Simulation summary

Task: estimate the hybrid DFT (HSE06) result for fluorine on the oxygen site in an amorphous HfO2/amorphous SiO2 stack between TiN(001) electrodes with 1.7 excess oxygen atoms per nm² (5.4 Å from the electrode's outer plane at interface 1 (with the amorphous HfO2), in the amorphous HfO2, at a site bonded to 4 Hf, 8.6×10¹³ per cm²) (remark: one site in one model; includes another atom's leaving its site; includes a wider rearrangement of the stack; not checked against measurements).
Answer: defect formation energy for electrons exchanged with the electrode Fermi level, with respect to F2 and O2 molecules -0.42 eV